DFT results

[WC] ordered Cd0.75Hg0.25SnS (No. 8) (remark: doubtful: the cells may differ in a second way, such as a distortion that only some of them made, so their differences needn't come from the stated change): DOS within ~0.4 eV of EF = 0.228 states/eV per atom
[r2SCAN] GeMg3O (No. 74): DOS within ~0.4 eV of EF = 0.041 states/eV per atom, maximum zone-centre vibrational frequency of the computational cell = 470.1 cm^-1
[PBEsol] AlAuV (No. 63): DOS within ~0.4 eV of EF = 1.007 states/eV per atom, spin polarisation near the Fermi level = 22.21 %, maximum zone-centre vibrational frequency of the computational cell = 329.8 cm^-1, maximum spin magnetic moment on a single atom = 1.189 Bohr magnetons
[WC] WV2C2Si (P63/mmc): DOS within ~0.4 eV of EF = 0.744 states/eV per atom